Computed values

[DFT-PBEsol] Ni5Ru [Pmmn]: electronic density of states near the Fermi level (within about 0.4 eV) = 1.619 states/eV per atom, spin polarisation of the electronic states near the Fermi level = -12.29 %, Hill-averaged shear modulus GH = 107.4 GPa, Young's modulus (Voigt–Reuss–Hill average) = 279.5 GPa, largest single-site spin moment (m_max) = 0.586 μB, ν (Hill average) = 0.301
[vdW-DF-cx] chromium aluminium carbide (Cr2AlC) [R3m], vanadium-on-chromium substitution (site 2 of 2), on 1 of 14 sublattice sites: electronic density of states near the Fermi level (within about 0.4 eV) = 0.856 states/eV per atom
[DFT-HSE06] IrBa2O6 [P63mc], neutral V_Ba defect (site 1 of 2), supercell of 54 atoms: electronic density of states near the Fermi level (within about 0.4 eV) = 0.454 states/eV per atom
[DFT-PBEsol] Pd2PtHf [Cmcm], neutral Pt_Hf defect, supercell of 32 atoms: electronic density of states near the Fermi level (within about 0.4 eV) = 0.429 states/eV per atom